DFT results

La2NiGa6 (Fm-3m), (111) surface, 15.3 Å film | DFT-HSE06 | work function 3.92 eV
VWFe2, (110) thin film, ~8 Å thick, outermost Fe replaced by Mn | DFT-r2SCAN (remark: doubtful) | work function 4.90 eV
hexagonal Y2Pd6Sb3 (10-10) surface (P-62m), film 6.6 angstroms in thickness | DFT-HSE06 | work function 4.25 eV
tetragonal Sc5GeS4 (110) surface (I4/m), film 11.7 angstroms in thickness | DFT-PBEsol | work function 2.78 eV